Calculated properties

Q: What does vdW-DF-cx give for Ta3Nb5Au2 (Amm2)?
A: The electronic density of states near the Fermi level (within about 0.2 eV) is 0.933 states/eV per atom.

Task: estimate the DFT-HSE06 result for tetragonal ScPdAu (I4mm, tetragonal).
Answer: electronic density of states near the Fermi level (within about 0.4 eV) 0.427 states/eV per atom

Task: estimate the rVV10 result for hexagonal SnPbSeTe (P63mc, hexagonal) (with the lattice vectors of SnCdSeTe).
Answer: lowest optical-branch frequency at the BZ center (negative for an imaginary mode) -30.08 cm⁻¹

Task: estimate the DFT-HSE06 result for orthorhombic BaAsF (Cmcm, orthorhombic) ((001)-plane biaxial strain: -2%).
Answer: computed band gap E_g 0.0 eV

Q: What does HISS+SOC give for monoclinic BiSb3STe5 (Pm, monoclinic) (+1.2% uniaxial deformation along [001]) (remark: doubtful: the gap is so narrow that the bands may be crossed or inverted)?
A: The computed band gap E_g is 0.1 eV.

Q: What does DFT-r2SCAN give for rhombohedral Cu3TaSe3Te (R3m, rhombohedral)?
A: The hole conductivity effective mass (directional harmonic mean) is 0.546 m0 and the highest zone-center phonon frequency of the computed cell is 277.7 cm⁻¹.

Q: What does DFT-PBEsol give for tetragonal Ti2Ir2BiSb (P-4m2, tetragonal) (with the lattice vectors of Hf2Ir2BiSb)?
A: The computed minimum direct energy gap is 0.742 eV.

Task: estimate the DFT-r2SCAN result for tetragonal ordered Cs0.25K0.25Rb0.5MgBi (I4mm, tetragonal).
Answer: average electron effective mass 0.10 m0

Q: What does DFT-HSE06 give for Pt3Cd (Pm-3m) (remark: without LO-TO splitting)?
A: The highest phonon wavenumber at q = 0 (without LO–TO splitting) is 190 cm⁻¹.

Q: What does HISS+SOC give for rhombohedral SrPd (R-3m, rhombohedral) (remark: doubtful)?
A: The mean Fermi velocity ⟨v_F⟩ is 3.941 10⁵ m/s.

Task: estimate the PET-OMat-S (machine-learned potential) result for orthorhombic Ta4CuNi2 (Cmmm, orthorhombic).
Answer: lowest optical-branch frequency at the BZ center (negative for an imaginary mode) 90.70 cm⁻¹

Task: estimate the evGW0@r2SCAN result for SrBa2PbTeSe3 (Pm).
Answer: computed minimum direct energy gap 3.287 eV

Task: estimate the DFT-r2SCAN result for half-Heusler YNiBi (F-43m) (at 8 GPa).
Answer: mean atomic volume 21 Å^3/atom

Task: estimate the DFT-r2SCAN result for tetragonal perovskite KNbO3.
Answer: lowest optical-branch frequency at the BZ center (negative for an imaginary mode) -121.3 cm⁻¹, average high-frequency dielectric constant 5.074, direction-averaged n(0) 2.252 and double refraction (n_e − n_o) -0.219
As measured, KNbO3 (Amm2) has an electronic permittivity of 4.69, a refractive index of 2.33 (at 633 nm) and a size of the birefringence of 0.1478 (single crystal).

Task: estimate the r2SCAN+D3(BJ)-ATM result for orthorhombic Ca3CdO4 (Pmmm, orthorhombic) ((001)-plane biaxial strain: -1.5%).
Answer: mean atomic volume 13 Å^3/atom

Task: estimate the GAM result for monoclinic ordered Hg0.75Zn0.25Te (Pm, monoclinic) (-3.6% uniaxial deformation along [100]).
Answer: mean atomic volume 37 Å^3/atom

Q: What does PET-MAD-S 1.6 (machine-learned potential) give for trigonal BaMgCu2Al2 (P-3m1, trigonal)?
A: The C44 is 21.24 GPa, the Hill-averaged Poisson ratio is 0.258, the polycrystalline longitudinal sound velocity is 4.692 km s⁻¹, the v_t (polycrystal) is 2.679 km s⁻¹ and the Debye characteristic temperature from elastic data is 319.4 K.

Task: estimate the DFT-HSE06 result for rhombohedral Li2TaBiO6 (R3, rhombohedral).
Answer: mean atomic volume 11 Å^3/atom

Task: estimate the DFT-r2SCAN result for TiTaNbAl5 (P4/mmm).
Answer: phonon resistivity ρ_ph perpendicular to c at T = 300 K 13.36 μΩ·cm, c-axis ρ_e-ph at 300 K 36.56 μΩ·cm, electron-phonon coupling strength λ 0.173 and electronic MFP λ_e (T = 300 K) 15.66 nm

Task: estimate the DFT-r2SCAN result for Cs2KCo3Se6 (C2/m) (remark: without LO-TO splitting).
Answer: highest phonon wavenumber at q = 0 (without LO–TO splitting) 269 cm⁻¹

Task: estimate the B1WC result for YScIn2N4 (I-4m2).
Answer: computed minimum direct energy gap 2.278 eV

Task: estimate the HISS result for V2Ir3In (P4/mmm) (remark: doubtful: the cells may be in different spin or electronic states, so their differences needn't come from the stated change).
Answer: electronic density of states near the Fermi level (within about 0.4 eV) 0.505 states/eV per atom

Q: What does r2SCAN+rVV10 give for tetragonal NbCoGa2 (P4/mmm, tetragonal) (with the lattice vectors of VCoGa2)?
A: The magnetic moment is 0.1 μB per atom.

Q: What does DFT-r2SCAN give for chalcopyrite LiInSe2 (remark: without LO-TO splitting)?
A: The highest phonon wavenumber at q = 0 (without LO–TO splitting) is 344 cm⁻¹.

Q: What does DFT-r2SCAN give for GaAlN2 (P3m1) (-2.4% biaxial strain in the (10-10) plane)?
A: The elastic strain energy is 17.41 meV per atom and the mean in-plane stress σ_∥ (positive = tensile) is -10.64 GPa.

Q: What does DFT-r2SCAN give for rhombohedral RbNa2P (R-3m, rhombohedral)?
A: The average electron effective mass is 0.15 m0.

Q: What does DFT-HSE06 give for orthorhombic HfTi2SiO8 (Imm2, orthorhombic)?
A: The mean atomic volume is 10 Å^3/atom.

Q: What does DFT-PBEsol give for orthorhombic BeCd2S3 (Cmc21, orthorhombic)?
A: The static relative permittivity is 9.

Q: What does DFT-r2SCAN give for trigonal LaPt2CuSi2 (P-3m1, trigonal)?
A: The ρ_calc is 10.09 g/cm^3, the mean NN distance is 2.603 Å, the lattice parameter along the a axis is 4.185 Å, the cell parameter along the c axis is 7.037 Å and the ⟨d⟩ from the Cu site to its 12 NNs is 2.737 Å.

Q: What does DFT-r2SCAN give for Ge3SnO8 (Pmmm)?
A: The Voigt–Reuss–Hill shear modulus is 126.9 GPa, the E_VRH is 323.3 GPa, the Hill-averaged Poisson ratio is 0.274, the polycrystalline longitudinal sound velocity is 7.989 km s⁻¹ and the v_t (polycrystal) is 4.458 km s⁻¹.

Task: estimate the DFT-PBEsol result for Zn3HgW2O8 (P1) (-1.2% uniaxial strain along [001]).
Answer: lowest optical-branch frequency at the BZ center (negative for an imaginary mode) 34.03 cm⁻¹, average high-frequency dielectric constant 7.285 and direction-averaged n(0) 2.699

Q: What does r2SCAN+SOC give for trigonal Nb4CP2N (P-3m1, trigonal)?
A: The computed band gap E_g is 0.0 eV.